Calculated properties

Crystal & Space group & Theory & Result \\
\hline
Na$_2$HgSiTe$_4$ & No. 121 & the study of doping limits (r2SCAN+rVV10, against HSE06's band edges) & depth of the n-type pinning level below the bottom of the conduction band 0.04 eV \\
chalcopyrite ZnSiAs$_2$ & - & the study of doping limits (r2SCAN, against HSE06's band edges) & depth of the n-type pinning level below the bottom of the conduction band 0.442 eV; p-type doping limit relative to the valence band maximum -0.37 eV \\
Cd5OS4 & I-4m2 & the study of doping limits (r2SCAN, against HSE06's band edges) & depth of the n-type pinning level below the bottom of the conduction band -1.23 eV; p-type doping limit relative to the valence band maximum 0.93 eV \\
Sm2(CN2)3 & R-3c & the study of doping limits (r2SCAN, against HSE06's band edges) & depth of the n-type pinning level below the bottom of the conduction band 0.47 eV; p-type doping limit relative to the valence band maximum 2.14 eV \\
barium lutetium oxide (BaLu$_2$O$_4$) & No. 62 & the study of doping limits (r2SCAN, against HSE06's band edges) & depth of the n-type pinning level below the bottom of the conduction band 0.18 eV; p-type doping limit relative to the valence band maximum 0.53 eV \\
Zn5Se4S & R3m & the study of doping limits (r2SCAN+rVV10, against HSE06's band edges) & depth of the n-type pinning level below the bottom of the conduction band 0.01 eV; p-type doping limit relative to the valence band maximum -0.53 eV; minimum of the electron and hole doping limits -0.53 eV \\
scheelite-type SrMoO$_4$ & No. 88 & the study of doping limits (r2SCAN+rVV10, against HSE06's band edges) & depth of the n-type pinning level below the bottom of the conduction band -0.29 eV; p-type doping limit relative to the valence band maximum 0.93 eV \\
calcium copper tin selenide (CaCu$_2$SnSe$_4$) & No. 82 & the study of doping limits (r2SCAN, against HSE06's band edges) & depth of the n-type pinning level below the bottom of the conduction band 0.92 eV; p-type doping limit relative to the valence band maximum 0.83 eV; minimum of the electron and hole doping limits 0.83 eV \\